formula  symmetry  system  theory  substitution energy E_sub [eV]
discandium carbide  No. 164  Re_Sc defect, 1 in 18  PET-OMat-S (machine-learned potential)  0.85
calcium nickel nitride  No. 131  P_N defect, 1 in 8  hybrid DFT (HSE06)  0.95